First-principles data

When Cs₂K₂Na₄TeSe₃ [Pm] is calculated with DFT-LDA (remark: doubtful: it includes the strain energy of another functional's geometry), the CsKNa₂Te₂–CsKNa₂Se₂ mixing energy (P21/m endmembers as reference) is 11.19 meV/atom.
When Cs₂K₂Na₄Te₃Se [Pm] is calculated with LAK (remark: doubtful: it includes the strain energy of another functional's geometry), the CsKNa₂Te₂–CsKNa₂Se₂ mixing energy (P21/m endmembers as reference) is 13.13 meV/atom.